Computed values

compound  symmetry  system  method  result  lab value
PbSi3  R3m  As substituting for Si (next to 3 Pb and 1 Si), 8.33% As  PBEsol  unit-cell edge length a 4.077 Å; c 20.40 Å; mean dopant-site bond length (CN = 4) 2.626 Å; volumetric strain based on volume per atom 0.957 %  -
α-Ga2O3  R-3c  -  PBEsol  unit-cell edge length a 5.006 Å; c 13.45 Å  a = 4.979, c = 13.429 Å (α (corundum type), 297 K, X-ray diffraction)
PtNi3  -  film with its surfaces parallel to the (111) planes, thickness ≈ 8 Å  PBE  unit-cell edge length a 5.171 Å; mean nearest-neighbour distance 2.542 Å; vertical distance between the top and bottom atoms 6.346 Å  -
Al6Se5S  -  two-dimensional structure  PBEsol  unit-cell edge length a 6.393 Å; mean nearest-neighbour distance 2.406 Å; vertical distance between the top and bottom atoms 4.979 Å; mean interatomic distance between aluminum and its 4 nearest neighbouring atoms 2.466 Å  -
CoPtGe2  Pmn2_1  -  PBE  unit-cell edge length a 3.612 Å; b-axis length 5.433 Å; c 6.162 Å; crystal density 10.97 g/cm3; mean nearest-neighbour distance 2.427 Å; minimum interatomic distance 2.424 Å  -
Fe2Co3Cu3  P4mm  -  PBEsol  unit-cell edge length a 3.554 Å; c 6.951 Å  -
alpha-LiSiNO  -  Cd incorporated on the Li sublattice, 1-in-8 replacement  PBE  unit-cell edge length a 5.301 Å; b-axis length 6.594 Å; c 4.832 Å; mean dopant-site bond length (CN = 3) 2.322 Å; volumetric strain based on volume per atom 5.088 %  -
SiGe2  P3m1  Ga incorporated on the Si sublattice (next to 4 Si), 25% Ga doping  PBEsol  unit-cell edge length a 3.971 Å; c 19.64 Å; mean dopant-site bond length (CN = 4) 2.446 Å; volumetric strain based on volume per atom 1.812 %  -